[HSE06-D3(BJ)//r2SCAN+rVV10] amorphous SiO₂ with a methylated surface, used as a model of SiOCH, having 2.8 Si-CH₃ and 1.4 OH per square nanometer, reaction O-H* + Ta(NMe2)5 → O-Ta(NMe2)4* + HNMe2 (Ta(NMe2)5 = pentakis(dimethylamido)tantalum) at a full inhibitor layer of acetic acid (bound by AcOH + OH* → C2H3O2* + H2O; 0.7 per nm²), 1.45 nm² surface unit cell (remark: not checked against measurements; one patch of a glass that a learned potential made; the slab may have a lower form): transition-state energy (relative to the separated reactants) = 0.19 eV, activation barrier (from the adsorbed state) = 0.96 eV, shift of the transition-state energy by the inhibitor (inhibited less uninhibited surface, each at its best site) = 1.16 eV, reaction energy (from the separated reactants to the adsorbed products) = -1.08 eV, reaction energy (from the separated reactants to the separated products) = -0.94 eV